crystal	system	functional	remark	result
β-trisilicon tetranitride	zinc-for-silicon substitution, charge -1, spin 1/2, about Cs symmetry, nucleus: Si with 4 N at 1.72 to 1.74 Å, 1.74 Å from the atom with the most spin, mean of 2 alike	r2SCAN on HSE06 geometries	the isotropic part lacks core polarization	isotropic ²⁹Si hyperfine coupling a 27.8 MHz; axial ²⁹Si hyperfine coupling b (A∥ = a + 2b) 0.33 MHz
CH₃CH(CH₃)CH₃ adspecies on the Al termination of Al₃Ti(110)	-	rev-vdW-DF2	this method missed its lab check on binding energies	harmonic free energy of adsorption at 10 Pa (200 °C) 0.75 eV; harmonic free energy of adsorption at 10 Pa (300 °C) 0.96 eV; harmonic free energy of adsorption at 10 Pa (400 °C) 1.18 eV
gas-phase reaction Si(OCH3)3(CH2CH2CH3) + Si(NH2)4 → Si(NH2)(OCH3)2(CH2CH2CH3) + Si(NH2)3(OCH3)	second reactant: a molecular model of an amino group; surface modeled: silicon nitride	transition-state theory with Eckart tunneling on PBE0-D3(BJ)//ωB97X-D3(BJ)	not checked against measurements; a lower saddle may exist	log10 of the rate constant in cm³ molecule⁻¹ s⁻¹ (100 °C, high-pressure limit) -28.1; log10 of the rate constant in cm³ molecule⁻¹ s⁻¹ (200 °C, high-pressure limit) -25.9; log10 of the rate constant in cm³ molecule⁻¹ s⁻¹ (300 °C, high-pressure limit) -24.4; log10 of the rate constant in cm³ molecule⁻¹ s⁻¹ (400 °C, high-pressure limit) -23.3
additional F atom in a-WN	in one cell, at the most stable site, with nearby atoms W 2.05, W 2.10, N 2.38 Å away, without zero-point energy	r2SCAN meta-GGA	not checked against measurements; a cell of the glass isn't fully settled; a learned potential made the glass	solution energy at the most stable site (per atom, from F2 gas) -2.83 eV